Simulation summary

formula & symmetry & system & functional & remark & fault energy [mJ/m²] \\
\hline
GaP & P63mc & inclusion of four cubically stacked layers on (0001), both faces together & HSE06 on r2SCAN geometries & not checked against measurements & -84.3 \\
SiC (carborundum) & P6$_3$mc & single Shockley stacking fault (1SSF) (4,2) on the (0001) plane, 6H polytype, Zhdanov stacking sequence running towards the silicon face, 3% compression perpendicular to the plane, constant-stress conditions with the mechanical work included & HSE06 on r2SCAN geometries & not checked against measurements & 2.2 \\